Calculations on substitutional C on the N site in BN (space group Cmc2_1) (1-in-16 doping, with +1% equibiaxial strain parallel to (11-20)) with GGA-PBEsol yield a theoretical widest gap near the Fermi level of 4.443 eV and a theoretical gap between filled and empty levels of 0.000 eV. When undoped BN (phase not stated) is measured, the band gap is 6.4 eV (300 K, indirect).
Calculations on substitutional Sb on the Sn site in Na6ZnSn2 (space group C2/m) (x_Sb = 12.5%) with LDA yield a density of states within about 0.4 eV of the Fermi level of 0.184 states/eV per atom.
With GGA-PBEsol, we obtain for the (111) surface of Mn (space group Fm-3m) (14.0 Å film) (remark: doubtful) a density of states within about 0.2 eV of the Fermi level of 1.225 states/eV per atom.
With PBE+D3(BJ), we obtain for the (110) face of CsKO (space group F-43m) (7.0 Å thick layer) an ionization energy of 2.25 eV.
Calculations on the (11-20) surface of LiCl (space group P63mc) (7.9 Å film) with HSE06+D3(BJ) yield an ionization energy of 8.61 eV.
With MS2, we obtain for the (110) face of rock-salt CsCl (7.3 Å thick layer) (remark: doubtful: it includes the strain energy of another functional's geometry) a surface energy of 0.21 J/m2.
With GGA-PBE, we obtain for a (11-20) film of In2SbBi (about 7 Å thick ({110} on the underlying cubic axes), with P for the outermost Bi) a mean distance to the nearest neighbour of 2.748 Å, a height between the outermost atoms of 5.149 Å and a distance from a replaced site to the nearest atom of the rest of the film of 2.619 Å.
With GGA-PBEsol, we obtain for ordered K0.5Na0.5H (space group P4/mmm) an elastic Debye temperature of 384.2 K.